HSEsol gives Tl2Mg7Zn15Te24 [P1] a volume of 30.2 Å³/atom.